zircon-type HfSiO4, (Y_{Hf}–Ti_{Hf}) defect complex, charge -1, atom: Y with 8 O at 2.22 to 2.41 Å, part of the defect by HSE06 ΔSCF on r2SCAN geometries (remark: such values missed their lab check, which had only other elements) -> Y 3d XPS chemical shift vs. Y on the Hf site (q = -1) 0.05 eV